DFT results

zinc-blende ZnS in F-43m, S on Zn's site, charge +1, Cs but nearly C2v symmetry by HSE06 at r²SCAN's lattice → mean distance from S to 2 S neighbours (for the defect's S, 64-site cell, one k-point) 2.095 Å